First-principles data

Q: What does optB88-vdW//rev-vdW-DF2 give for NBN(a) → BN(a) + N(a) on the Mo(321) facet (remark: the same calculation in rev-vdW-DF2 missed its lab check)?
A: The activation barrier from the adsorbed reactant is 0.98 eV.

Task: estimate the rev-vdW-DF2 result for the reaction Ru(tmm)(CO)3* → Ru(CO)3* + tmm* on Ru(0001) precovered with 5.0 O per nm² (1.59 nm² cell, tmm: trimethylenemethane) (remark: this method missed its lab check on clean surfaces' barriers; DFT didn't follow the whole path).
Answer: activation barrier from the adsorbed reactant 0.59 eV and energy of the transition state relative to the gas-phase reactant -1.99 eV